Formula; Space group; Case; Theory; Remark; Result
anatase TiO2 (I41/amd) doped with Cl on 3.12% of the O sites (1.8×10²¹ cm⁻³); -; neutral dopants repeated periodically, r2SCAN lattice constants of the undoped host, site symmetry m (C_s), SOC neglected; r2SCAN meta-GGA; "the same calculation in HSE06 missed its lab check; the Fermi level is uncertain"; Fermi level above the valence band edge 3.171 eV
intermediate in the aqueous cleavage of the Ga-O bond of Ga(OH)2(H2O)-OSi(OH)3 (a cluster model of a silicate of Ga) by F⁻; -; "3 further explicit waters, etchant at 1 mol/L, a path on which the metal first binds the new group; at this point: with the bond whole and a new group other than water on the metal"; B3LYP-D4/C-PCM; -; "Ga-O distance (bond to the leaving group) 1.836 Å; Ga-F distance (new bond) 1.832 Å; angle between the new bond and the bond to the leaving group 107 degrees"
reaction H3PO4 + Hf(OH)3(OHfF3) → P(O)(OH)2(OHfF3) + Hf(OH)4 in aqueous solution; -; 1 M in pure H2O, no dissociation, no explicit solvent waters; PBE0-D3(BJ)/SMD//B3LYP-D4; checked against only a few measurements; Gibbs energy of reaction at 25 °C 2.7 kJ/mol
cubic yttrium(III) oxide; Ia-3; Ti_Y defect, 6-fold O-coordinated Y site, mean distance 2.28 Å, total magnetic moment 0 μB for q = +1 and 1 μB for q = 0; HISS; such values missed their lab check; "relaxation energy (charge +1, from the geometry of charge 0) 1.37 eV; Huang Rhys factor (charge +1, from the geometry of charge 0) 22; effective phonon energy (charge +1, along the +1/0 configuration coordinate) 61 meV; relaxation energy (charge 0, from the geometry of charge +1) 1.38 eV; Huang Rhys factor (charge 0, from the geometry of charge +1) 23; effective phonon energy (charge 0, along the +1/0 configuration coordinate) 56 meV"
bare (110) face of RuAl; -; "C atom (bonded to O and Co, and to Ru of the surface; one of 2 alike) of intact adsorbed dicobalt hexacarbonyl tert-butylacetylene, adsorbed at an areal density of 1.00/nm²"; PBEsol ΔSCF on r2SCAN+rVV10 geometries; "not checked against measurements; partly dissociated, with a bond stretched by over 18%; at best metastable, as a reacted form is lower"; core-level C 1s binding-energy shift (relative to C bonded to O and Co in gaseous CCTBA, a mean over 6 such atoms, after adding the adsorbate-free surface's work function) -3.05 eV
amorphous InGaZnO_x (In/Ga/Zn molar ratio 2/3/1); -; "O atom (bonded to 2 Ga and 1 Zn; 2.85 Å from the defect) at an O vacancy (charge +2; the missing O was bonded to 1 In, 2 Ga and 1 Zn; nearest metals In at 2.0 Å, Ga at 2.0 Å, Zn at 2.2 Å, Ga at 2.4 Å and Ga at 3.4 Å)"; r2SCAN meta-GGA; "such values missed their lab check; a learned potential made the glass; includes a lasting rearrangement of the glass"; "quadrupole coupling C_Q of ¹⁷O 4.78 MHz; field-gradient asymmetry η 0.84"
the aqueous cleavage of the Zr-O bond of Zr(OSiH3)2(OH)-OSiH3 (a cluster model of a silicate of Zr) by HF with H3O⁺; -; 3 further explicit waters, etchant at 1 mol/L, its parts already together, an alternative to the lowest path found, a path on which the metal first binds the new group; LC-ωPBE-D3(BJ)/SMD//B3LYP-D4; "this method missed its lab check; the metal has fewer neighbors than in many solids, so may react far more easily than its film; the metal may hold too few waters; ωB97M-V's barriers on metals are below measured ones; forms with a further bridge, which can be much lower, were left out"; Gibbs energy barrier at 25 °C (largest rise from the reactants or any minimum reached first) 34.4 kJ/mol
amorphous InGaZnO_x (In/Ga/Zn molar ratio 1/3/6); -; "Zn atom (bonded to 4 O; 3.52 Å from the defect) at an O vacancy holding one H (charge +1; as H on metal; the missing O was bonded to 1 Ga and 3 Zn; nearest metals Zn at 1.7 Å, Zn at 2.1 Å, Ga at 2.7 Å, Zn at 2.7 Å and Ga at 3.5 Å)"; HSE06 on r2SCAN geometries; "such values missed their lab check; a learned potential made the glass"; quadrupole coupling C_Q of ⁶⁷Zn 20.4 MHz
(V_N + H) near the interface of polar-oriented GaN with overlying SiO2; -; d = 1.3 Å into GaN, interface 1: Ga-polar GaN(0001)/SiO2; HSE06 hybrid DFT; "one site in one model; the defect moves or rebonds away from this site; includes a wider rearrangement of the stack; an unsure charge correction; the passivant doesn't stay bonded at the defect; its depth differs with its charge; not checked against measurements"; binding energy (positive if bound) relative to interstitial H 4.8 Å into the GaN (Fermi level at the VBM of GaN) 0.23 eV
gas-phase ligand exchange Hf(N(CH3)2)3Cp + BH3 → HfH(N(CH3)2)2Cp + BH2N(CH3)2; -; -; PBE0-D3(BJ)//ωB97X-D3(BJ); not checked against measurements; transition-state enthalpy at 298 K (relative to the separated reactants, singlet path, step 2 of 2) -137.2 kJ/mol
an interstitial H2 molecule in amorphous In-Zn oxide (In:Zn = 1:3); -; mean over sites beside voids; HISS + transition-state theory with r2SCAN prefactors; "a learned potential made the glass; not checked against measurements"; log10 of the lowest-barrier hop's rate per second (charge 0, H2 moves to another place, at 100 °C) 0.3
Ti in fcc Ir (at the Σ7 (321)[-111] STGB); -; dopant on Ir site, 3.62 dopant atoms/nm²; PBEsol + spin-orbit coupling + Landauer transport; "the same calculation in r2SCAN missed its lab check on pure metals' clean boundaries; the solute hardly binds there; the solute's site lies off the boundary plane; may not be converged"; "specific resistance added to the clean boundary's 0.135 fΩ m²; specific resistance 0.878 fΩ m²; mean electron reflection probability 62.7 %; Landauer conductance per area 0.7133 ×10¹⁵ S/m²"